Simulation summary

We ran DFT-PBEsol on CaGeNiSn<sub>2</sub> (space group I4mm) and found that its DOS within ~0.2 eV of E<sub>F</sub> is 0.284 states/eV per atom, its Hill shear modulus is 26.80 GPa, its Young's modulus (Voigt–Reuss–Hill average) is 71.68 GPa, its C<sub>11</sub> is 105.5 GPa, its C<sub>12</sub> is 54.62 GPa and its C<sub>13</sub> is 57.26 GPa.

When Ba<sub>2</sub>PbSiZn<sub>2</sub> (space group P-6m2) (sheared by +1.5% between the [1-100] and [11-20] axes) is calculated with DFT (r2SCAN), the DOS within ~0.2 eV of E<sub>F</sub> is 0.278 states/eV per atom, the energy difference ΔE with respect to the unstrained lattice is 0.687 meV atom⁻¹ and the shear component of the stress tensor is 0.480 GPa.

When Ge<sub>3</sub>RuSr (space group I4mm) is calculated with AM05, the DOS within ~0.2 eV of E<sub>F</sub> is 0.555 states/eV per atom.

When ordered Sn<sub>0.25</sub>Si<sub>0.75</sub> (space group Pmma) is calculated with DFT (r2SCAN), the DOS within ~0.2 eV of E<sub>F</sub> is 0.087 states/eV per atom.